Calculated properties

Calculations on the point defect Au$_{\mathrm{Ti}}$ in rutile titanium dioxide (No. 136) (net spin 0 μB at charge -1 and 1 μB at charge -2) with DFT-HSE06 (remark: depends on the cell's size; a lower state was found; such values missed their lab check) yield an energy released on relaxing charge state -1 from the equilibrium geometry of charge state -2 to its own of 1.11 eV, a HR factor, q = -1, starting at the q = -2 geometry of 20, a ħω_eff, charge state q = -1, along the -1/-2 configuration coordinate of 50 meV, an energy released on relaxing charge state -2 from the equilibrium geometry of charge state -1 to its own of 1.00 eV, a HR factor, q = -2, starting at the q = -1 geometry of 19 and a ħω_eff, charge state q = -2, along the -1/-2 configuration coordinate of 44 meV. Calculations on the W$_{\mathrm{Hf}}$–Ca$_{\mathrm{Hf}}$ pair in monoclinic hafnium oxide (charge -1, spin 1/2, about C1 symmetry, nucleus: Ca with 7 O at 2.20 to 2.41 Å, part of the defect, 3.28 Å from the atom with the most spin) with DD-PBE0 on HSE06 geometries yield a ⁴³Ca nuclear quadrupole coupling constant of -1.87 MHz and a net spin within the atom's Voronoi cell of 0.001 electrons. Calculations on the elementary step CH$_3$CHCHC(CH$_3$)O* → CH$_3$CCHC(CH$_3$)O* + H* on the Al/Cu-terminated θ-CuAl$_2$(101) surface with rev-vdW-DF2 yield a C-H bond length in the transition state (breaking bond) of 1.86 angstrom, an imaginary frequency of the transition state (magnitude, rigid slab) of 837 1/cm, a net atomic Bader charges summed over the adsorbate in the transition state of -1.72 e and a ZPE(TS) − ZPE(reactant state) of -0.19 eV. With r2SCAN+rVV10, we obtain for the reaction Si-O + NH3 → Si-NH2 + H-O of one molecule with one Si-O bond in glassy HfSiO$_4$ (at one 1.62 Å bond picked as typical, with the attacked Si bonded to 4 O, and the leaving O to 2 Si at an angle of 133° to the bond, at the transition state) (remark: a learned potential made the glass; other bonds change too; a higher saddle may lie on the way; the search may have missed a lower form) a Bader charge on the attacked Si atom of 3.22 e, a partial charge (Bader) on the leaving O of -1.48 e, a partial charge (Bader) on the molecule's N of -1.57 e and an AIM charge on the hydrogen atom being transferred of 0.61 e.